Calculated properties

[HSE] hafnium oxide (HfO2) [Pca2_1, No. 29], F_O–Sc_Hf, charge -1, spin 1/2, on the O site with 3 Hf at a mean 2.10 Å, about C1 symmetry, nucleus: Hf with 7 O at 2.04 to 2.26 Å, 5.93 Å from the atom with the most spin (remark: hardly checked against measurements for such a metal; this charge is never the stable one; the electron may be partly the host's own; the orbital term is left out, and may be large; the isotropic part lacks core polarization): isotropic hyperfine coupling constant of ¹⁷⁷Hf = 15.0 MHz, dipolar ¹⁷⁷Hf hyperfine coupling constant T (A∥ = a_iso + 2T) = 0.40 MHz
[r2SCAN on HSE06 geometries] HZO (HfZrO4) [Pc, No. 7], Ta_Hf, polar orthorhombic phase, Hf and Zr in alternate (001) planes, charge -1, spin 1, about C1 symmetry, nucleus: Hf with 7 O at 2.05 to 2.22 Å, 3.48 Å from the atom with the most spin (remark: hardly checked against measurements for such a metal; the isotropic part lacks core polarization): isotropic hyperfine coupling constant of ¹⁷⁷Hf = 8.71 MHz, dipolar ¹⁷⁷Hf hyperfine coupling constant T (A∥ = a_iso + 2T) = -0.26 MHz
[r2SCAN on HSE06 geometries] hexagonal lanthanum oxide, Hf_La–Vac_O, charge -3, spin 1, on the O site with 4 La at a mean 2.39 Å, about Cs symmetry, nucleus: Hf with 3 O at 2.04 Å, part of the defect, 3.44 Å from the atom with the most spin (remark: hardly checked against measurements for such a metal; the ground state is unsure; the isotropic part lacks core polarization): isotropic hyperfine coupling constant of ¹⁷⁷Hf = -82.4 MHz, dipolar ¹⁷⁷Hf hyperfine coupling constant T (A∥ = a_iso + 2T) = -3.22 MHz
[PBEsol on HSE06 geometries] hafnium silicate (HfSiO4) [I4_1/amd, No. 141], La_Hf–Si_Hf, charge -2, spin 1/2, about C1 symmetry, nucleus: Hf with 8 O at 2.00 to 2.36 Å, 3.94 Å from the atom with the most spin (remark: the isotropic part lacks core polarization): isotropic hyperfine coupling constant of ¹⁷⁷Hf = -1.24 MHz, dipolar ¹⁷⁷Hf hyperfine coupling constant T (A∥ = a_iso + 2T) = -0.12 MHz